Simulation summary

Task: estimate the vdW-DF2 result for CO2 adsorbed on the clean Si-Co-Si-terminated CoSi2(111) surface (adsorbed without dissociation, 0.91/nm²).
Answer: shortest bond from adsorbate C to surface Co 1.91 Å